Simulation summary

- Rh2Pt (P-3m1), (0001) surface, 19.9 Å film: DFT-PBEsol E_vac − EF 5.4 eV
- Ca2Pd4Ga3Si (P-4m2), Pt substituting for Pd (site 1 of 3), 25% Pt: DFT (LDA) density of states N(E) averaged over approximately EF ± 0.4 eV 0.492 states/eV per atom
- NiRh4Ca2B4 (#69), Au_Rh center (site 1 of 2), substitution level 1/12: SOGGA (remark: doubtful: it includes the strain energy of another functional's geometry) substitution energy 1.5 eV
- Mo4Ta5(1 1 0) surface (#139), t_film = 20.4 Å: DFT-PBEsol E_vac − EF 4.8 eV
- GaY6As2Se3 (#12): DFT (LDA) density of states N(E) averaged over approximately EF ± 0.4 eV 0.316 states/eV per atom
- Ir3CuAl4 (P4/mmm), (110) surface, 10.5 Å film: DFT-r2SCAN average distance from each atom to its closest neighbor 2.535 Å, extent of the slab's atomic coordinates along the surface normal 8.729 Å, closest atom–atom distance 2.488 Å
- WTaTi(11-20) surface (#156), t_film = 11.3 Å: r2SCAN+D3(BJ) E_vac − EF 4.8 eV
- Ni2MoSi3 (#160), Re_Mo center, substitution level 1/4: DFT-HSE06 density of states N(E) averaged over approximately EF ± 0.4 eV 0.345 states/eV per atom
- In2TeS (#160): rVV10 shear modulus (VRH average) 11.79 GPa, polycrystalline Young's modulus (Hill) 30.82 GPa, single-crystal elastic constant C11 53.10 GPa, single-crystal elastic constant C12 19.25 GPa, single-crystal elastic constant C13 15.04 GPa, single-crystal elastic constant C33 39.11 GPa
- Pb7Se5Te2 (#12), neutral V_Pb center (site 4 of 4), 42-atom simulation cell: r2SCAN+rVV10 computed largest energy gap near the Fermi level 0.715 eV, computed E_gap (HOMO-LUMO) 0.000 eV
- GaYF6(0 0 1) surface (#225), t_film = 16.2 Å: DFT-HSE06 surface energy 0.7 J m⁻²
- Ga3Ru2Mg3 (#189), neutral Ga_Mg center, 24-site supercell, all Δμ = 0 relative to the elemental phases: PET-MAD-S 1.6 (machine-learned potential) formation energy -0.1 eV
- RhSnBaGe2 (#42): BEEF-vdW density of states N(E) averaged over approximately EF ± 0.4 eV 0.455 states/eV per atom
- ZnRbP(11-20) surface (#194), t_film = 6.1 Å: HISS computed Eg 2.0 eV
- Bi2PdRuHf2 (#122): PET-OMat-S (machine-learned potential) formation enthalpy -0.4 eV per atom
- In3Se4 (R-3m), Pd substituting for In (3-fold site), 1 in 12: TM density of states N(E) averaged over approximately EF ± 0.4 eV 0.213 states/eV per atom